According to RPBE, a C-on-N substitution adjacent to a missing N atom in rock-salt ZrN (in the lowest form on its migration path) (remark: a rival form or path lies close; not checked against measurements) has a lowest principal value of the force dipole tensor (positive when it dilates the crystal) of 3.4 eV, a P_2, elastic dipole tensor eigenvalue with P_1 ≤ P_2 ≤ P_3 (positive for expansion) of 3.4 eV and a P_1 (elastic dipole principal values ordered P_1 ≥ P_2 ≥ P_3, positive for dilatation of the crystal) of 3.5 eV.
According to DD-r2SCAN, interstitial Rh in 4H-SiC in P63mc (in its lowest form at each charge) (remark: not checked against measurements) has a lowest eigenvalue of the elastic dipole tensor in charge state -1, with the Fermi level at the VBM (positive for lattice expansion) of 23.4 eV, an elastic dipole P_mid (intermediate eigenvalue, positive for outward expansion of the crystal), charge -1, E_F = VBM of 23.4 eV and a P_1 in the -1 charge state for E_F = E_v (elastic dipole principal values ordered P_1 ≥ P_2 ≥ P_3, positive for dilatation of the crystal) of 28.0 eV.